We ran r²SCAN on the (110) surface of tetragonal Ba11In6O3 (I4/mcm, No. 140) (terminated by Ba over Ba6O4 and, on the other side, terminated by Ba4In4 over In) and found that its mean surface energy γ is 0.54 J m⁻² and its average isotropic surface stress (positive = tensile) is 0.7 N/m.

We ran r2SCAN+rVV10 on the (110) surface of Cu2Al2Te3S (C2) (ending in Cu over Te and, on the other side, ending in Te over Al) and found that its mean surface energy γ is 0.53 J m⁻² and its average isotropic surface stress (positive = tensile) is 0.4 N/m.

When the (11-20) surface of rhombohedral Y3VO6 (R-3, No. 148) (terminated by O over 2 Y and, on the other side, terminated by O over Y and O) is calculated with r2SCAN+U, the mean surface energy γ is 1.44 J m⁻², the position of filled surface states above the valence band edge is 0.97 eV and the average isotropic surface stress (positive = tensile) is 1.0 N/m.

We ran r²SCAN on the (110) surface of L12-ordered CoPt3 (terminated by CoPt over 2 Pt and, on the other side, terminated by 2 Pt over CoPt) and found that its mean surface energy γ is 2.15 J m⁻² and its average isotropic surface stress (positive = tensile) is 2.0 N/m.